Computed values

r²SCAN+rVV10, averaged at 300 K predicts that trigonal PbThI6 [P-31c, #163] has a mean hole mass of 0.67 mₑ.
r²SCAN, averaged at 300 K gives tetragonal BaMn2N2 [I4/mmm, #139] a mean hole mass of 1.27 mₑ.
a calculation of effective masses (r²SCAN on HSE06's structure, without spin-orbit coupling) predicts that orthorhombic YSnSbO6 [Pna21, #33] has a mean hole mass of 8.87 mₑ, a density-of-states mass of the electrons of 0.38 mₑ, an electron mass in the lightest direction of 0.33 mₑ, an electron mass in the heaviest direction of 0.46 mₑ, an electrons' distance to the next band at their edge of 1.57 eV and a density-of-states mass of the holes of 17.83 mₑ.
r²SCAN, averaged at 300 K predicts that cubic Ba2YAuO6 [Fm-3m, #225] has a mean hole mass of 4.69 mₑ.
r²SCAN+rVV10, averaged at 300 K predicts that cubic Ag4I3Br [Pm-3m, #221] has a mean hole mass of 0.49 mₑ.
a calculation of effective masses (r²SCAN on HSE06's structure, without spin-orbit coupling) gives trigonal In4GeSiS4 [P3m1, #156] a mean hole mass of 0.57 mₑ, a density-of-states mass of the electrons of 0.24 mₑ, an electron mass in the lightest direction of 0.23 mₑ, an electron mass in the heaviest direction of 0.32 mₑ, an electrons' distance to the next band at their edge of 0.42 eV and a density-of-states mass of the holes of 1.36 mₑ.
r²SCAN+rVV10, averaged at 300 K predicts that trigonal CaPbSb2Br4 [P3m1, #156] has a mean hole mass of 4.14 mₑ.
a calculation of effective masses (r²SCAN on HSE06+D3's structure, without spin-orbit coupling) gives HfNI [Pmmn] a mean hole mass of 0.40 mₑ, a density-of-states mass of the electrons of 1.24 mₑ, an electron mass in the lightest direction of 0.29 mₑ, an electrons' distance to the next band at their edge of 1.65 eV, a density-of-states mass of the holes of 0.61 mₑ and a hole mass in the lightest direction of 0.17 mₑ.
r²SCAN, averaged at 300 K predicts that orthorhombic InSnSeCl [Pmn21, #31] has a mean hole mass of 0.34 mₑ.
a calculation of effective masses (r²SCAN on HSE06's structure, without spin-orbit coupling) predicts that orthorhombic NaCuZrSe3 [Cmcm, #63] has a mean hole mass of 0.48 mₑ, a density-of-states mass of the electrons of 1.45 mₑ, an electron mass in the lightest direction of 0.25 mₑ, an electron mass in the heaviest direction of 5.23 mₑ, an electrons' distance to the next band at their edge of 0.14 eV and a density-of-states mass of the holes of 1.26 mₑ.
r²SCAN+rVV10, averaged at 300 K predicts that Sr2ZnO2Br2 [I4/mmm] has a mean hole mass of 0.74 mₑ.
r²SCAN, without spin-orbit coupling, averaged at 300 K gives orthorhombic Sr3Sc2O5I2 [Cmcm, #63] a mean hole mass of 1.23 mₑ.